Within PBEsol, cubic Li2As (space group Fm-3m) is found to have an E_f of -0.41 eV/atom. Within PBEsol, at 300 K with vibrations, rhombohedral Pd3Tl2S2 (space group R-3m) is found to have a PBEsol volume at 300 K including vibrational effects of 19.75 Å3/atom. cubic CaMgRhH6 (space group F-43m) was studied in r2SCAN, where its calculated density equals 3.50 g/cc, its cohesive energy per atom equals 3.02 eV/atom and its electronic density of states at the Fermi level N(EF) equals 0.204 per eV per atom. orthorhombic CsHgScSe3 (space group Cmcm) was studied in r2SCAN with spin-orbit coupling, where its VBM spin splitting (r2SCAN) equals 0.000 meV, its r2SCAN Rashba coefficient αR at the valence band maximum equals 0.00 eV Å, its CB-edge spin splitting Δc from r2SCAN equals 0.000 meV, its r2SCAN Rashba coefficient αR at the CBM equals 0.00 eV Å and its ΔE_valley (VBM, r2SCAN) equals 0.000 meV. Within r2SCAN, monoclinic Sr2PbO3 (space group Cm) is found to have an average volume per atom of 17.5 Å3/atom. Within Boltzmann equation in r2SCAN, monoclinic YNb3S6 (space group Cm) (temperature: 300) is found to have an average lattice thermal conductivity at 300 K from the Boltzmann transport equation with r2SCAN of 11.76 W/mK and a relative coherence contribution to the lattice thermal conductivity at 300 K (BTE, r2SCAN) of 1 %. Within r2SCAN, Ca4Rh3H12 (space group Im-3m) is found to have a room-temperature resistivity of 3.8 micro-ohm cm. Cd(OH)Br (space group P63mc) was studied in r2SCAN+rVV10, averaged at 300 K, where its avg. mh* equals 2.62 m_e.